First-principles data

crystal, case, functional, remark, negative base-10 logarithm of the acid dissociation constant at 25 °C
aqueous deprotonation reaction [Pb(H₂PO₄)(H₂O)₄]⁺ → [Pb(HPO₄)(H₂O)₄] + H⁺, "ligand, in any protonation state: phosphate", r²SCAN-D4/SMD//B3LYP-D4 with no outer waters and a literature proton hydration energy, the same calculation in ωB97M-V/SMD missed its lab check; the method's mean absolute error on like measurements is 4.0 log units, 3.8
the aqueous equilibrium [Pd(C2H8N2)(H2O)2]²⁺ ⇌ [Pd(C2H8N2)(OH)(H2O)]⁺ + H⁺, "ligand, in any protonation state: ethylenediamine", ωB97M-V/C-PCM//B3LYP-D4 with no outer waters and a literature proton hydration energy, the same calculation in ωB97M-V/SMD missed its lab check, 0.8
aqueous-phase deprotonation [Bi(HSO₄)(H₂O)₇]²⁺ → [Bi(SO₄)(H₂O)₆]⁺ + H⁺ + H₂O, "ligand, in any protonation state: sulfate", PBE0-D3(BJ)/SMD//B3LYP-D4 with 12 explicit outer waters, the same calculation in ωB97M-V/SMD missed its lab check; the method's mean absolute error on like measurements is 2.2 log units, -6.9
formation of [TeO₂(H₃SiO₄)(OH)₃]²⁻(aq) and H⁺(aq) from [TeO(H₃SiO₄)(OH)₄]⁻(aq), "ligand, in any protonation state: silicate", ωB97M-V/SMD//B3LYP-D4 with 12 explicit outer waters plus a DLPNO-CCSD(T) correction found without them, the same calculation in ωB97M-V/SMD missed its lab check; the method's mean absolute error on like measurements is 1.9 log units, 6.6
ionization of [Sn(C₆H₅N₃)(H₂O)₃]²⁺ in water to H⁺ and the conjugate base [Sn(C₆H₅N₃)(OH)(H₂O)₂]⁺, "ligand, in any protonation state: benzotriazole", DLPNO-CCSD(T)/CBS//B3LYP-D4 plus ωB97M-V/SMD solvation with no outer waters and a literature proton hydration energy, the same calculation in ωB97M-V/SMD missed its lab check; the method's mean absolute error on like measurements is 4.4 log units, 0.9
protolytic equilibrium [Ge(C₂O₄)₂(H₂O)₂] ⇌ [Ge(C₂O₄)₂(OH)(H₂O)]⁻ + H⁺ in aqueous medium, "ligand, in any protonation state: oxalate", ωB97M-V/SMD//B3LYP-D4 with 12 explicit outer waters plus a DLPNO-CCSD(T) correction found without them, the same calculation in ωB97M-V/SMD missed its lab check; the method's mean absolute error on like measurements is 1.9 log units, 3.3
the aqueous equilibrium [Ce(SO4)(H2O)7]²⁺ + H2O ⇌ [Ce(SO4)(OH)(H2O)7]⁺ + H⁺, "ligand, in any protonation state: sulfate", r²SCAN-D4/SMD//B3LYP-D4 with 12 explicit outer waters, the same calculation in ωB97M-V/SMD missed its lab check; the method's mean absolute error on like measurements is 2.6 log units, -0.7
the aqueous equilibrium [CeF4(H2O)3]⁻ ⇌ [CeF4(OH)(H2O)]²⁻ + H2O + H⁺, -, ωB97M-V/C-PCM//B3LYP-D4 with no outer waters and a literature proton hydration energy, the same calculation in ωB97M-V/SMD missed its lab check, 11.9